We ran DSH on the V(Cu)× defect in monoclinic AsCuO4 (C2/c, no. 15) (simulation box of 36 atoms) and found that its net spin moment of the cell is 3 μB and its largest spin moment on one atom is 0.728 μB. When the Fe(Ir) defect in monoclinic Ca2IrLaSr (P2/m, no. 10) (1 out of 6) is calculated with HSEsol (remark: doubtful), the net spin moment of the cell is 2.662 μB.